PET-OMAD-S (machine-learned potential) run on AgSnF6 (P-1), -1.5% biaxial strain in the (001) plane finished: lowest optical phonon frequency at Γ (imaginary shown as negative) = 78.71 cm^-1
rVV10 run on Hg2PI2 (P-1) finished: lowest optical phonon frequency at Γ (imaginary shown as negative) = 26.08 cm^-1